Simulation summary

amorphous ternary oxide containing indium and gallium in a mole ratio of 1 to 5, Ga atom (bonded to 4 O; to 5 O without the defect; 2.69 Å from the defect) at interstitial H (charge -1; as a hydroxyl; nearest metals Ga at 2.4 Å, Ga at 2.7 Å, In at 2.7 Å, Ga at 2.9 Å and Ga at 3.6 Å); LAK on r2SCAN geometries (remark: such values missed their lab check; a learned potential made the glass; metals trap two of the electrons, and in HSE06 such forms are almost never as stable as charge +1; includes a lasting rearrangement of the glass); ⁷¹Ga QCC (C_Q) -23.4 MHz
amorphous InGaZnO4 of low density (4.75 g/cm³), Ga atom (bonded to 5 O; 3.08 Å from the defect) at an O vacancy holding one H (charge -1; as H on metal; the missing O was bonded to 2 In and 1 Zn; nearest metals In at 1.4 Å, In at 2.4 Å, Zn at 2.6 Å, Ga at 3.1 Å and In at 3.7 Å); LAK on r2SCAN geometries (remark: such values missed their lab check; a learned potential made the glass; metals trap two of the electrons, and in HSE06 such forms are almost never as stable as charge +1); ⁷¹Ga QCC (C_Q) -17.0 MHz
amorphous In-Ga-Zn oxide (In:Ga:Zn = 2:2:1), Ga atom (bonded to 4 O; 3.57 Å from the defect) at interstitial H (charge +1; as a hydroxyl; nearest metals Ga at 2.3 Å, Zn at 2.5 Å, Zn at 2.9 Å, In at 3.0 Å and In at 3.1 Å); HSE06 on r2SCAN geometries (remark: such values missed their lab check; a learned potential made the glass); ⁷¹Ga QCC (C_Q) -12.6 MHz
amorphous ternary oxide containing gallium and zinc in a mole ratio of 5 to 1, Ga atom (neighbours O at 1.83, 1.85, 1.88 and 2.03 Å; nearest metal Ga at 3.01 Å; 2.77 Å from the defect) at an O vacancy (charge +2; the missing O was bonded to 3 Ga and 1 Zn; nearest metals Ga at 2.1 Å, Ga at 2.3 Å, Ga at 2.8 Å, Zn at 2.9 Å and Ga at 3.1 Å); DFT-r2SCAN (remark: such values missed their lab check; a learned potential made the glass; includes a lasting rearrangement of the glass); ⁷¹Ga QCC (C_Q) 30.2 MHz; quadrupole asymmetry parameter η 0.24
amorphous ternary oxide containing gallium and zinc in a mole ratio of 2 to 1, Ga atom (bonded to 5 O at 1.87 to 2.02 Å), undefected host, quenched structure no. 2; DFT-r2SCAN (remark: such values missed their lab check; a learned potential made the glass); ⁷¹Ga QCC (C_Q) -10.0 MHz; quadrupole asymmetry parameter η 0.62
amorphous In-Ga-Zn oxide (In:Ga:Zn = 1:3:2), Ga atom (bonded to 4 O; 3.94 Å from the defect) at interstitial H (charge -1; as a hydroxyl; nearest metals Zn at 2.2 Å, Ga at 2.5 Å, Ga at 2.7 Å, In at 2.8 Å and Ga at 3.0 Å); HSE06 on r2SCAN geometries (remark: such values missed their lab check; a learned potential made the glass; it may ionize in a larger cell; metals trap two of the electrons, and in HSE06 such forms are almost never as stable as charge +1; includes a lasting rearrangement of the glass); ⁷¹Ga QCC (C_Q) -12.5 MHz
glassy Ga₂O₃, Ga atom (bonded to 5 O; 3.18 Å from the defect) at interstitial H (charge -1; as H on metal; nearest metals Ga at 1.5 Å, Ga at 1.9 Å, Ga at 2.9 Å, Ga at 3.2 Å and Ga at 3.3 Å); LAK on r2SCAN geometries (remark: such values missed their lab check; a learned potential made the glass; usually not the lowest form at this charge); ⁷¹Ga QCC (C_Q) -20.1 MHz
amorphous multicomponent oxide with In, Ga and Zn cations in a mole ratio of 1:2:1, Ga atom (bonded to 4 O; 3.59 Å from the defect) at interstitial H (charge -1; as H on metal; nearest metals Ga at 1.5 Å, Ga at 2.7 Å, In at 2.8 Å, Ga at 3.0 Å and Ga at 3.0 Å); DFT-r2SCAN (remark: such values missed their lab check; a learned potential made the glass; usually not the lowest form at this charge; includes a lasting rearrangement of the glass); ⁷¹Ga QCC (C_Q) 19.1 MHz; quadrupole asymmetry parameter η 0.12
amorphous multicomponent oxide with In, Ga and Zn cations in a mole ratio of 1:1:2, Ga atom (bonded to 4 O at 1.83 to 1.90 Å) (the lower in coupling of 2 such), undefected host, quenched structure no. 5; LAK on r2SCAN geometries (remark: such values missed their lab check; a learned potential made the glass); ⁷¹Ga QCC (C_Q) -13.5 MHz
amorphous multicomponent oxide with In, Ga and Zn cations in a mole ratio of 5:1:3, Ga atom (bonded to 4 O; 3.52 Å from the defect) at an O vacancy (charge 0; the missing O was bonded to 2 In, 1 Ga and 1 Zn; nearest metals Ga at 1.8 Å, In at 2.1 Å, In at 2.1 Å, Zn at 2.5 Å and Ga at 3.5 Å); DFT-r2SCAN (remark: such values missed their lab check; a learned potential made the glass); ⁷¹Ga QCC (C_Q) 8.0 MHz; quadrupole asymmetry parameter η 0.22
amorphous multicomponent oxide with In, Ga and Zn cations in a mole ratio of 2:1:3, Ga atom (with a share of the trapped electrons; neighbours O at 1.86, 1.90 and 1.98 Å; nearest metal In at 2.62 Å; 3.84 Å from the defect) at interstitial H (charge -1; as a hydroxyl; nearest metals Zn at 2.4 Å, Zn at 2.5 Å, In at 2.6 Å, In at 2.6 Å and In at 2.7 Å); DFT-r2SCAN (remark: such values missed their lab check; a learned potential made the glass; metals trap two of the electrons, and in HSE06 such forms are almost never as stable as charge +1; includes a lasting rearrangement of the glass); ⁷¹Ga QCC (C_Q) 26.8 MHz; quadrupole asymmetry parameter η 0.20
amorphous ternary oxide containing indium and gallium in a mole ratio of 3 to 1, Ga atom (bonded to 4 O at 1.81 to 1.90 Å) (the lower in coupling of 2 such), undefected host, quenched structure no. 2; HSE06 on r2SCAN geometries (remark: such values missed their lab check; a learned potential made the glass); ⁷¹Ga QCC (C_Q) -11.8 MHz